1. one molecule of O2 on a suspended single-layer h-BN nanosheet with a V6 pore (one hexagon removed) whose 6 edge atoms are each decorated with one H: RPBE-D3(0) on r²SCAN+rVV10 geometries (remark: r2SCAN+rVV10 missed its lab check on the few such cases measured; bonds of the sheet break open; the molecule pulls one of the sheet's atoms from its place; one such state, which may not be the lowest) energy relative to the free gas (dissociated and chemisorbed) -6.27 eV
2. one Ar atom on free-standing monolayer h-BN with a four-atom hole (one N and its three neighbours) whose 6 rim atoms are replaced by O: rev-vdW-DF2 on r²SCAN+rVV10 geometries (remark: r2SCAN+rVV10 missed its lab check on the few such cases measured; partly strain, at r2SCAN+rVV10's lattice constant) energy relative to the free gas (at the transition state for passing through) 1.36 eV, barrier to pass through the sheet from its physisorption well 1.48 eV
3. one Kr atom on free-standing monolayer h-BN with a four-atom hole (one N and its three neighbours) whose 6 rim atoms are replaced by O: HSE06-D3(BJ) on r²SCAN+rVV10 geometries (remark: r2SCAN+rVV10 missed its lab check on the few such cases measured; partly strain, at r2SCAN+rVV10's lattice constant) energy relative to the free gas (at the transition state for passing through) 2.09 eV, barrier to pass through the sheet from its physisorption well 2.24 eV
4. single HCl molecule on freestanding graphene with a pore formed by removing one six-carbon ring and capping each of the 6 edge atoms with one H: RPBE-D3(0) on r²SCAN+rVV10 geometries (remark: r2SCAN+rVV10 missed its lab check on the few such cases measured; partly strain, at r2SCAN+rVV10's lattice constant) energy relative to the free gas (at the transition state for passing through) 2.14 eV, barrier to pass through the sheet from its physisorption well 2.41 eV
5. single Ne atom on freestanding graphene with a pore formed by removing one C₆ ring and replacing the 6 edge atoms with O: RPBE-D3(0) on r²SCAN+rVV10 geometries (remark: r2SCAN+rVV10 missed its lab check on the few such cases measured; partly strain, at r2SCAN+rVV10's lattice constant) energy relative to the free gas (at the transition state for passing through) 0.063 eV, barrier to pass through the sheet from its physisorption well 0.107 eV
6. one O2 molecule on free-standing monolayer 1H-WSe2 with two Se vacancies, one in each face and as close as they can be: rev-vdW-DF2 on r²SCAN+rVV10 geometries (remark: r2SCAN+rVV10 missed its lab check on the few such cases measured; one such state, which may not be the lowest) energy relative to the free gas (dissociated and chemisorbed) -8.71 eV
7. one He atom on free-standing monovacancy (V_C) graphene: rev-vdW-DF2 on r²SCAN+rVV10 geometries (remark: r2SCAN+rVV10 missed its lab check on the few such cases measured; partly strain, at r2SCAN+rVV10's lattice constant) energy relative to the free gas (at the transition state for passing through) 3.36 eV
8. one He atom on free-standing monolayer 1H-WSe2 with two Se vacancies, one in each face and as close as they can be: HSE06-D3(BJ) on r²SCAN+rVV10 geometries (remark: r2SCAN+rVV10 missed its lab check on the few such cases measured; bonds of the sheet break open; partly strain, at r2SCAN+rVV10's lattice constant) energy relative to the free gas (at the transition state for passing through) 4.15 eV, barrier to pass through the sheet from its physisorption well 4.18 eV
9. one He atom on free-standing monolayer h-BN with a ten-atom hole (two fused rings) whose 8 rim atoms each carry one H, the relaxed defect's two sides differ, and one is called the upper: RPBE-D3(0) on r²SCAN+rVV10 geometries (remark: r2SCAN+rVV10 missed its lab check on the few such cases measured; partly strain, at r2SCAN+rVV10's lattice constant; only a gas that has settled in a well meets a barrier) energy relative to the free gas (at the transition state for passing through) -0.035 eV
10. one Ne atom on free-standing monolayer h-BN with a ten-atom hole (two fused rings) whose 8 rim atoms each carry one H, the relaxed defect's two sides differ, and one is called the upper: RPBE-D3(0) on r²SCAN+rVV10 geometries (remark: r2SCAN+rVV10 missed its lab check on the few such cases measured; partly strain, at r2SCAN+rVV10's lattice constant; only a gas that has settled in a well meets a barrier) energy relative to the free gas (at the transition state for passing through) -0.018 eV